Simulation summary

Compound; Symmetry; System; Functional; Remark; Result
amorphous organosilicate dielectric (SiCOH) with a CH₂ bridge fraction of 0.25 (model composition Si₃₂C₁₆O₄₈H₃₂); -; reaction Si-O + HBr → Si-Br + H-O of one molecule with one Si-O bond, single typical site: bond length 1.6 Å, Si under attack with 4 O neighbors, departing O with 2 Si neighbors and a bond angle of 158°; PBE0-D3(BJ) on r2SCAN+rVV10 geometries; "barely checked against measurements; the glass is a bond-switching model; probably about 0.2 eV too low, to judge by coupled cluster on molecules; the attacked bond doesn't fully break"; "relative TS energy ΔETS (w.r.t. the gas-phase reactant and guest-free glass) 1.64 eV; barrier height from the molecule's lowest-energy configuration adjacent to the bond 2.07 eV"
gaseous AlH(NH2)⁻; -; singlet, anion of: amidohydridoaluminium; ωB97X-D3(BJ); -; "Hirshfeld charge on Al -0.36 e; Hirshfeld net atomic charge of the lone H substituent at the central Al -0.28 e; Hirshfeld charge of the amido ligand -0.36 e"
reaction SiClOC(CH3)(CHC(CH3)(O))* → acac* + SiCl* on Sc/Si-terminated ScSi(010) (axes c < a < b); -; acac: acetylacetonate; harmonic transition-state theory on optB88-vdW//rev-vdW-DF2; "the same calculation in rev-vdW-DF2 missed its lab check on barriers; the program warned about an electronic state; a bond is so stretched that an adsorbate may be little more than its pieces; the path may rise further; only an estimate, as no saddle converged; further bonds break past the saddle"; log10 of the reverse rate coefficient in s⁻¹ per surface site at 300 °C, for unit coverages of the reacting species 6.5
Al(CH₃)₃* on F-precovered Mo(110), 7.1 F nm⁻²; -; cell cross-section 1.12 nm^2; RPBE//rev-vdW-DF2; "the same calculation in rev-vdW-DF2 missed its lab check on clean surfaces; the layer rearranges into a higher form than its reference, and a lower one may exist; an adsorbed state may be short-lived"; adsorption energy difference from the bare surface (positive if weaker) 0.78 eV
a free-standing (01-11) film of 6 cation layers cut from hexagonal (P-3m1) La2O3; -; indexed on a 3.9 × 3.9 × 6.1 Å cell, 2×1 cell, with 1 H2O taken up on each face per 55 Å² cell; r2SCAN+rVV10; not checked against measurements; "mean d(M–O_3c) at the surface 2.33 Å; Bader partial charge averaged over surface oxygen atoms bridging 3 cations -1.36 e; mean d(M–O_4c) at the surface 2.44 Å; Bader partial charge averaged over surface oxygen atoms bridging 4 cations -1.38 e; average bond length of surface OH bridging 2 metal atoms 2.53 Å; average Bader charge on surface OH groups coordinated to 2 metal atoms -0.77 e"
the aqueous cleavage of the Si-N bond of Si(NH2)2F-N(SiH3)2 (a cluster model of silicon nitride) by acid hydrolysis with H3O⁺; -; 3 further explicit waters, etchant at 1 mol/L, associative path; ωB97M-V/SMD//B3LYP-D4; "this method missed its lab check; probably overstates the barrier, as another protonated group would leave first; ωB97M-V's Si-N barriers are far below those from measured etch rates"; "gas-phase electronic component of the free-energy barrier at 25 °C 79.8 kJ/mol; contribution of implicit solvation to the free energy of activation at 25 °C -44.9 kJ/mol; zero-point vibrational energy (ZPVE) contribution to the Gibbs energy of activation at 25 °C -3.1 kJ/mol; thermal enthalpy component of the free energy barrier at 25 °C -9.2 kJ/mol; ΔG‡ − ΔH‡ at 25 °C (entropic term, −TΔS‡) 23.5 kJ/mol"
gaseous Ir(iPr-amd)(C2H4)2; -; iPr-amd: N,N'-diisopropylacetamidinato; ωB97M-V//PBE0-D3(BJ); -; multiplicity of the most stable spin state 1
gas-phase reaction CCl → C + Cl; -; -; PBE0-D3(BJ); -; "bond-breaking enthalpy at 298 K 420.6 kJ/mol; ΔS of reaction at T = 298 K and p = 1 bar 99 J/(mol K)"
monoclinic HfO₂; -; manganese-for-hafnium substitution, charge -1, spin 2, about C1 symmetry, nucleus: Hf with 7 O at 2.04 to 2.27 Å, 3.3 Å from the atom with the most spin; PBEsol on HSE06 geometries; -; atomic spin population (Voronoi partitioning) 0.007 electrons
Si(111) with OH chemisorbed on all top-layer Si atoms, one per atom; -; "surface O atom (bonded to H and Si; level with the surface's top heavy atom; one of 9 alike)"; HSE06 ΔSCF on r2SCAN+rVV10 geometries; an idealized termination; EB(O 1s) (E_vac = 0, calibrated to one experimental line) 536.43 eV
reaction CuCl* + Zn* → ZnCl* + Cu* on Cu(111); -; -; optB88-vdW//rev-vdW-DF2; this method puts whole depositions too far uphill; ΔEr (each adsorbed species calculated separately) -0.10 eV
am-In₂O₃; -; "O atom (neighbours In at 2.07 Å (which has 5 O), In at 2.08 Å (6 O), In at 2.10 Å (5 O); 2.94 Å from the defect) at an O vacancy (charge +2; the missing O was bonded to 3 In; nearest metals In at 2.4 Å, In at 2.6 Å, In at 2.8 Å, In at 3.8 Å and In at 3.9 Å)"; HSE06 ΔSCF on r2SCAN geometries; "not checked against measurements; a learned potential made the glass; without the cell's charged background, about 0.2 eV higher per unit of positive charge"; ΔBE(O 1s) relative to the O mean in the defect-free film 0.06 eV
gaseous TiCl3(acac); -; name: (acetylacetonato)trichlorotitanium; PBE0-D3(BJ)//ωB97X-D3(BJ); not checked against measurements; "IP_vert 9.41 eV; ionization energy (adiabatic) 8.99 eV; VEA 1.81 eV; adiabatic electron affinity 2.25 eV; VDE of the anion 2.74 eV"
gas-phase reaction Nb(O)H3 → Nb(O)H2 + H; -; -; PBE0-D3(BJ); not checked against measurements; "bond-breaking enthalpy at 298 K 276.3 kJ/mol; ΔS of reaction at T = 298 K and p = 1 bar 126 J/(mol K)"
transition state of the gas-phase reaction HfCpCl3 + Si(OH)(OSiH3)3 → HfCp(OH)Cl2 + SiCl(OSiH3)3; -; "singlet path; second reactant: a molecular model of a lone silanol; surface modeled: silica"; ωB97X-D3(BJ); another of the model's groups binds in the highest saddle, which may lie too low; "forming Si–Cl bond length 2.16 Å; Si–Cl Mayer bond order (forming bond) 0.85"
wurtzite AlN with 16.7% Mg and 8.33% Ta on the cation sublattice; -; (0001)-oriented film at +2% biaxial strain, single Al₃₆Mg₈Ta₄N₄₈ special quasirandom structure; r²SCAN; not checked against measurements; vL along c at constant D 8.48 km/s
exchange reaction Al(CH₃)₂Cl(g) + Si₂H₆(g) → AlH(CH₃)Cl(g) + CH₃SiH₂SiH₃(g); -; -; PW6B95-D3(BJ)//ωB97X-D3(BJ); not checked against measurements; ΔH‡(298 K) relative to separated reactants on the singlet surface 83.5 kJ/mol
adsorbed Cl₂ on amorphous SiO₂ at an OH coverage of 4.1 groups per nm²; -; molecularly adsorbed at 0.69 per nm²; r2SCAN+rVV10; "one small patch, and a learned potential made the glass; the surface is metastable, as it has a lower form"; "energy cost of deforming the surface to its adsorbed geometry 0.01 eV; deformation energy of the adsorbate 0.00 eV; interaction energy between the distorted adsorbate and distorted surface -0.47 eV; dispersion component of the adsorption energy from the nonlocal correlation functional -0.19 eV; change in zero-point energy upon adsorption 0.02 eV; harmonic wavenumber of the highest-frequency adsorbate mode 525 cm⁻¹"
amorphous Ga-Zn mixed oxide with a molar Ga-to-Zn ratio of 5:1; -; "O atom (neighbours Ga at 1.87 Å (which has 3 O), Ga at 2.05 Å (5 O), Zn at 2.11 Å (4 O), Ga at 2.16 Å (5 O); 2.61 Å from the defect) at an O vacancy (charge +1; the missing O was bonded to 2 Ga and 1 Zn; nearest metals Ga at 1.5 Å, Zn at 2.3 Å, Ga at 2.4 Å, Ga at 3.0 Å and Zn at 3.5 Å)"; LAK on r2SCAN geometries; "not checked against measurements; a learned potential made the glass; this form is never the stable one in HSE06"; "Fermi contact coupling A_iso of ¹⁷O -49.2 MHz; principal value of A(¹⁷O) with the smallest magnitude -37.1 MHz; oxygen-17 principal hyperfine parameter A of intermediate magnitude -37.5 MHz; ¹⁷O hyperfine coupling Azz (largest-magnitude principal value) -73.0 MHz"
Ru(C₂H₅)(CO)₂ on Ru(101̄5); -; -; rev-vdW-DF2; -; "minimum Ru(ads)-Ru(surf) bond distance 2.58 Å; minimum adsorbate–surface C–Ru distance 2.03 Å; minimum adsorbate–surface O–Ru distance 2.38 Å; longest ruthenium-carbon bond length in the adsorbate 2.42 Å; r(Ru–H) within the adsorbate 1.95 Å; r(C–H) within the adsorbate 1.16 Å"
gas-phase dissociative ionization e⁻ + SiEt → Si⁺ + C2H5 + 2 e⁻; -; -; CCSD(T)//ωB97X-D3(BJ); not checked against measurements; Eth (thermochemical, 0 K) 10.89 eV
V_O(2H) in amorphous InGaZnO₄ obtained with a 270 K/ps quench; -; site mean; r2SCAN + transition-state theory; "a learned potential made the glass; not checked against measurements"; "log10(k/s⁻¹) of the lowest-barrier metal-to-metal H hop at 100 °C, q = 0 0.9; log10(k/s⁻¹) of the lowest-barrier metal-to-metal H hop at 250 °C, q = 0 4.3; log10(k/s⁻¹) of the lowest-barrier metal-to-metal H hop at 400 °C, q = 0 6.2"
rhombohedral YOF; R3̄m, no. 166; silicon interstitial; DD-RSH-CAM; "the guest may have taken a host atom's site; this charge state isn't settled"; closest silicon–oxygen distance, charge state +4 1.62 Å
the aqueous conversion of [CoF3(H2O)3] (octahedral, singlet) to [CoF3(H2O)3] (octahedral, quintet); -; -; ωB97M-V/SMD//B3LYP-D4 with no outer waters; not checked against measurements; standard Gibbs free energy change at 25 °C -12.1 kJ/mol